fourth intermediate in the aqueous cleavage of the Ge-O bond of Ge(OH)F2-OSiH3 (a cluster model of SiGe's oxide) by H3PO4, 3 further explicit waters, etchant at 1 mol/L, associative path; at this point: adduct by ωB97M-V/SMD//B3LYP-D4 → Ge-O Wiberg bond order (bond to the leaving group) 0.35, intrinsic atomic orbital charge on the central Ge 1.78 e, intrinsic atomic orbital charge on the leaving O -0.81 e
CaO in the rock-salt structure with Zn occupying 4 of the 16 Ca sites in the cell, 1 SQS cell, unstressed, sp. gr. P1, apc ≤ bpc ≤ cpc, monodomain, 0 K, const. strain by PBEsol (remark: the same calculation in r2SCAN+rVV10 missed its lab check; functionals give different space groups) → lowest principal static permittivity 22.2, middle principal static permittivity 24.6, highest principal static permittivity 31.3
reaction Ru(acac)2(CO)2* → Ru(acac)2(CO)* + CO* on Al-terminated RuAl(100) precovered with 14.9 Al per nm², 1.61 nm² cell, acac: acetylacetonate by RPBE//rev-vdW-DF2 (remark: the layer is metastable; the clean surface was searched harder than the layer; it binds differently on the clean surface) → energy of the transition state less that on the clean surface, both relative to the gas 1.09 eV
BP (F-43m) with Si on 3.12% of the P sites (1.3×10²¹ cm⁻³), periodic array of neutral dopants, at the undoped r2SCAN lattice, no spin-orbit coupling by TASK on r2SCAN geometries (remark: not checked against measurements) → dopant scattering potential for holes (rms matrix element times cell volume, between states 0.69 Å⁻¹ apart and 0.43 eV from the band edge) 61 eV Å³
amorphous mixed oxide of indium, gallium and zinc in the atomic proportions 3:2:1, Zn atom (bonded to 4 O; 2.52 Å from the defect) at interstitial H (charge +1; as a hydroxyl; nearest metals Zn at 2.4 Å, Ga at 2.5 Å, Zn at 2.5 Å, In at 2.9 Å and In at 3.1 Å) by r2SCAN (remark: such values missed their lab check; a learned potential made the glass) → quadrupole coupling C_Q of ⁶⁷Zn 14.1 MHz, field-gradient asymmetry η 0.85
3R-indium monoselenide, interstitial argon atom by r2SCAN+rVV10 with HSE06 band edges (remark: a lower state may be missing; a further charge may be stable) → only stable charge 0.00 e
ZnO(101̄0)-supported In_2 (clean surface, wurtzite phase), no reaction with the surface by r2SCAN+rVV10 (remark: this method missed its lab check; the heaped form may be barely stable, or a saddle) → energy of the heaped or upright form less the flat-lying form 1.28 eV
amorphous ternary oxide containing indium and zinc in a mole ratio of 1 to 3, O atom (neighbours Zn at 1.91 Å (which has 4 O), Zn at 1.93 Å (4 O), In at 2.08 Å (4 O); 2.58 Å from the defect) at an O vacancy holding two H (charge 0; as two H on metals; the missing O was bonded to 3 In and 1 Zn; nearest metals In at 1.7 Å, Zn at 2.3 Å, In at 2.4 Å, In at 2.7 Å and In at 3.6 Å) by LAK ΔSCF on r2SCAN geometries (remark: not checked against measurements; a learned potential made the glass) → core-level O 1s binding-energy shift (relative to its element's mean in the defect-free film) -1.00 eV
zinc-blende Si₀.₅Ge₀.₅, vacant germanium site next to an interstitial hydrogen atom, chemically ordered alloy, total spin moment of 0 μ_B in the -1 charge state and 1 μ_B in the -2 charge state by r2SCAN (remark: the same atoms are lower as another defect; the spin is unsure; such values missed their lab check) → emission width at 0 K (hole capture at charge -2) 0.09 eV
Nb_5 on clean GaAs(110), no reaction with the surface by rev-vdW-DF2 (remark: the same calculation in r2SCAN+rVV10 missed its lab check; an atom lies within the surface; rests on an intact structure that is metastable against reacting with the surface; the flat form isn't level) → energy of the heaped or upright form less the flat-lying form -1.31 eV
reaction 5 Ni(CH2CHCH2)Cp(g) + 13 Al(C2H5)3(g) → Ni5Al3(s) + 5 Al(C2H5)2Cp(g) + 5 Al(CH2CHCH2)(C2H5)2(g) + 19 C2H4(g) + 19/2 H2(g) by r2SCAN+rVV10//rev-vdW-DF2 (remark: this method missed its lab check, putting depositions too far uphill) → electronic reaction energy 9.59 eV, reaction free energy with each gas at 1 bar (200 °C) -5.14 eV, reaction free energy with each gas at 1 bar (300 °C) -7.72 eV, reaction free energy with each gas at 1 bar (400 °C) -10.26 eV
amorphous Al2O3 on amorphous InGaZn4O7, Zn atom (bonded to 3 O at 1.86 to 1.91 Å; 3.0 Å from the defect's centre; 1.6 Å into the amorphous InGaZn4O7 from the interface) at an O vacancy with added S (charge +6; 0.9 Å into the amorphous Al2O3 from the interface) in a stack by r2SCAN ΔSCF on HSE06 geometries (remark: atoms' shifts narrowly missed their lab check; one small model of the interface; includes a wider rearrangement of the stack; an unsure alignment; atoms move off their sites; the passivant doesn't stay bonded at the defect) → core-level Zn 2p binding-energy shift (relative to the same atom without the defect) 1.40 eV
a-InGaZnO₄ at a low density of 5.24 g/cm³, Ga atom (bonded to 4 O; to 5 O without the defect; 2.64 Å from the defect) at interstitial H (charge +1; as a hydroxyl; nearest metals Ga at 2.4 Å, Ga at 2.6 Å, In at 2.8 Å, In at 3.1 Å and Zn at 3.3 Å) by r2SCAN (remark: such values missed their lab check; a learned potential made the glass; includes a lasting rearrangement of the glass) → quadrupole coupling C_Q of ⁷¹Ga 20.1 MHz, field-gradient asymmetry η 0.86
breaking of the Hf-O bond in a cluster model of HfO₂, Hf(OH)F₂-OHf(OH)₃, on reaction with H₃PO₄ in the aqueous phase, 3 additional explicit water molecules, 1 M etchant, pathway in which the metal first binds the incoming group by ωB97M-V/C-PCM//B3LYP-D4 (remark: this method missed its lab check; no saddle was found, so a constrained structure stands in for it; in ωB97M-V/SMD it lies below a neighboring minimum, so is no barrier from that side; includes the metal's uptake of water; the metal may hold too few waters; forms with a further bridge, which can be much lower, were left out) → Gibbs energy of the third transition state relative to the separated reactants (Hf-O breaks, 25 °C) -137.1 kJ/mol
the reaction Rh(C2H4)2(Cp)* + O* → Rh(cyclo[CCHCHCHCH])(C2H4)2* + OH* on Rh(111) by harmonic transition-state theory on r2SCAN+rVV10//rev-vdW-DF2 (remark: the same calculation in rev-vdW-DF2 missed its lab check on barriers; an adsorbate's ring lies on the surface, and has nearly left its metal; the slab's lower magnetic state isn't used) → log10 of the backward rate constant in s⁻¹ (300 °C, per site at unit coverages) -11.3
amorphous In-Ga-Zn oxide (In:Ga:Zn = 1:1:2), O atom (of a hydroxyl; neighbours Zn at 2.10 Å (which has 4 O), Zn at 2.13 Å (4 O), In at 2.19 Å (5 O); H at 0.989 Å; 0.99 Å from the defect) at interstitial H (charge -1; as a hydroxyl; nearest metals Zn at 2.5 Å, Zn at 2.6 Å, Ga at 2.7 Å, In at 2.9 Å and Zn at 3.0 Å) by LAK on r2SCAN geometries (remark: such values missed their lab check; a learned potential made the glass; metals trap two of the electrons, and in HSE06 such forms are almost never as stable as charge +1; includes a lasting rearrangement of the glass) → quadrupole coupling C_Q of ¹⁷O -5.19 MHz, field-gradient asymmetry η 0.41
an extra Mo atom in amorphous Y2O3, mean over cells' lowest sites by r2SCAN+rVV10 on r2SCAN geometries (remark: not checked against measurements; a learned potential made the glass; charge or spin leaves the guest in some cells) → transition level above valence band (+1/0) 3.47 eV
fluorinated rutile SnO₂ (110) facet with 9.3 × 10¹⁴ F atoms/cm², reaction Sn(CF3COO)* + 3 F* → Sn vacancy + SnF3(CF3COO)(g) at a top Sn atom (originally bonded to 5 O and 1 F), surface unit cell of 1.29 nm² by HSE06-D3(BJ)//r2SCAN+rVV10 (remark: not checked against measurements; sensitive to the slab's thickness) → desorption energy of the etch product 5.64 eV
TiN(111) with a mixed O/OH termination (O:OH = 2:1) filling all sites of the next N layer, Al atom (in C2H6Al; bonded to 2 C, and to 2 O of the surface) of the adsorbed product of the step O-H* + AlMe3 → O-AlMe2* + CH4, at a coverage of 1.08/nm² by PBEsol ΔSCF on r2SCAN+rVV10 geometries (remark: not checked against measurements; an idealized termination; the product may have lower forms) → core-level Al 2p3/2 binding-energy shift (relative to Al bonded to 3 C in gaseous AlMe3, after adding the adsorbate-free surface's work function) -2.25 eV
monoclinic gallium(III) oxide, magnesium atom occupying a gallium lattice site next to a magnesium atom occupying a gallium lattice site, charge 0, spin 1, on the Ga site with 4 O at a mean 1.84 Å and the Ga site with 6 O at a mean 2.00 Å, about C1 symmetry, nucleus: Ga with 4 O at 1.81 to 1.90 Å, 4.82 Å from the atom with the most spin by HSE06 (remark: the isotropic part lacks core polarization) → principal ⁶⁹Ga hyperfine value (smallest in size) -31.9 MHz, principal ⁶⁹Ga hyperfine value (middle in size) -32.8 MHz, principal ⁶⁹Ga hyperfine value (largest in size) -33.6 MHz
interstitial Cr in a-SiCN:H with 39 at.% H, +1 charge state, Fermi level at the middle of the gap, averaged over supercells using the most stable site in each by DD-PBE0 on r2SCAN geometries (remark: not checked against measurements; the glass is a bond-switching model) → solution energy (against a free Cr atom) -1.17 eV
SiH₂Cl₂(a) → SiHCl₂(a) + H(a) on Si-terminated TaSi₂(101̄2) predosed to a coverage of 6.5 I atoms/nm², 1.53 nm² surface supercell by r2SCAN+rVV10//rev-vdW-DF2 (remark: the same calculation in rev-vdW-DF2 missed its lab check on clean surfaces' barriers; the barrier may be too high, as the path starts above the reactants' lowest state; the layer rearranges into a higher form than its reference, and a lower one may exist; the search may have missed a lower arrangement of the layer) → energy of the transition state relative to the gas-phase reactant 2.57 eV
bare Ni(111), ordered monolayer of the carboxylic acid C12H24O3 (R-COOH → RCOO* + ½ H2, R = 11-hydroxyundecyl), 4.81 molecules per nm², 1 per cell by rev-vdW-DF2 (remark: this kind of calculation missed its lab check; such tilts were far too large) → tilt of the tails from the surface normal 36 degrees
single Mo adatom on the Al(111) surface whose outermost layer is one-quarter Ti by PBEsol (remark: not checked against measurements; the added element's arrangement is assumed) → hopping diffusion barrier in the easiest direction 0.989 eV, barrier for exchange with a surface atom 0.717 eV
OsAl (Pm3̄m, #221), vacancy-mediated migration of gallium, on the Al sublattice, in a pair with one Al vacancy by RPBE on r2SCAN geometries (remark: the same calculation in r2SCAN missed its lab check; an upper bound) → activation energy of diffusion at a fixed vacancy concentration 3.40 eV
clean (0001) surface of hexagonal La₂O₃, F atom (bonded to 2 La of the surface) of reacted ClF3 (split into ClF (on La) and 2 × F (on La)), at a coverage of 0.83/nm² by HSE06 ΔSCF on r2SCAN+rVV10 geometries (remark: its lab check passed, but had no case like this; other products may be lower; a little less sure, as it converged slowly) → core-level F 1s binding energy (from the vacuum level of the adsorbate-free surface, calibrated to one measured line) 688.49 eV
clean InP(110), etch step ClF3(g) → ClF2 (on 2 In) + F (on 1 P) (ClF3 breaking its Cl-F bond), surface unit cell of 1.47 nm² by HSE06-D3(BJ)//r2SCAN+rVV10 (remark: not checked against measurements) → reaction energy (from the separated reactants to the product) -4.76 eV
the reaction Si2H6* + Cl* → SiH3SiH2* + HCl* on Si-terminated NbSi2(10-12) precovered with 9.1 Cl per nm², 1.53 nm² cell by r2SCAN+rVV10//rev-vdW-DF2 (remark: not checked against measurements; the surface itself rearranges; the layer rearranges into a lower form than its reference; an adsorbed state may be short-lived; it may split as it lands; the layer rearranges into a higher form than its reference, and a lower one may exist; the layer has a lower arrangement that the search missed; the search may have missed a lower arrangement of the layer; may include a further rebuilding of the surface) → reaction energy (each species adsorbed separately) 1.48 eV
AlN (aluminum nitride), sodium atom occupying an aluminum lattice site, charge +2, spin 1, about C3v symmetry, nucleus: N with 3 Al at 1.91 Å and 1 Na at 2.28 Å, 3.58 Å from the atom with the most spin by r2SCAN on HSE06 geometries (remark: the ground state is unsure; may be spin-contaminated) → quadrupole coupling eQVzz/h of ¹⁴N 5.32 MHz, net spin on the atom (in its Voronoi cell) -0.677 electrons
C substituting for O, with F added, near the a-HfO₂/a-In₂O₃ interface, 2.3 Å from interface 1 on the amorphous In₂O₃ side by HSE06 (remark: one site in one model; includes a wider rearrangement of the stack; a lower state of another sort isn't counted; an unsure charge correction; not checked against measurements) → passivation reaction energy (negative if exothermic) exchanging atoms with F2 molecules (Fermi level at mid-gap of amorphous In2O3) -2.04 eV, passivation reaction energy (negative if exothermic) from HF, releasing 1/2 H2 (Fermi level at mid-gap of amorphous In2O3) 0.86 eV
MoH2Cp2 adsorbed on Mo(321) precovered with 10.8 H per nm², 1.67 nm² surface supercell by r2SCAN+rVV10//rev-vdW-DF2 (remark: the same calculation in rev-vdW-DF2 missed its lab check on clean surfaces; an adsorbate's ring lies on the surface, and has nearly left its metal) → adsorption energy (negative if bound) -3.52 eV
GaN (gallium nitride), cadmium atom occupying a gallium lattice site next to a sulfur atom occupying a nitrogen lattice site, charge +1, spin 1/2, about C1 symmetry, nucleus: N with 3 Ga at 1.94 to 1.95 Å and 1 Cd at 2.21 Å, with the most spin by PBEsol on HSE06 geometries → isotropic ¹⁴N hyperfine coupling a 6.06 MHz, axial ¹⁴N hyperfine coupling b (A∥ = a + 2b) 9.39 MHz, quadrupole coupling eQVzz/h of ¹⁴N 0.96 MHz, net spin on the atom (in its Voronoi cell) 0.198 electrons